Simulation summary

Within HSE06 hybrid DFT, SnO₂ [P6₃22] is found to have a density of 3.368 g/cm³, a mean distance to the nearest neighbour of 1.920 Å, a lattice constant a of 5.788 Å, a lattice constant c of 10.25 Å and a mean distance from Sn to its 4 nearest neighbours of 1.926 Å. Experimentally, SnO2 (tetragonal, P42/mnm) has a density of 6.85 g/cm³ (298 K).

Selenium-site sulfur (S_Se) in Zr₂Si₂TeSe [P4mm] (x_S = 12.5%) was studied in r2SCAN meta-GGA, where its density of states within about 0.4 eV of the Fermi level equals 0.179 states/eV per atom.

Within DFT (PBEsol), carbon-site gallium (Ga_C) in Na₂MgC₂O₆ [R3̄] (site fraction 1/8) is found to have a net spin moment of the cell of 1 μB and a largest spin moment on one atom of 0.123 μB.

Within rSCAN, perovskite-type LaRh₃B is found to have a density of states within about 0.4 eV of the Fermi level of 0.580 states/eV per atom.

Within HSE06 hybrid DFT, HfAgZn(101̄0) surface [P6̄2m] (thickness t = 6.7 Å) is found to have a calculated band gap of 0.00 eV.

ordered Sc₀.₅Ga₀.₅N [R3̄m] was studied in HSE06 hybrid DFT, where its formation energy equals -1.09 eV per atom.

Within HSE06+D3, a sheet of Hf2ZrTiSe8 [P2] (1 layer) is found to have an electron affinity of 5.06 eV.

Within r2SCAN+rVV10, double perovskite Ca₂OsInO₆ (remark: not the ground state) is found to have a largest spin moment on one atom of 1.625 μB.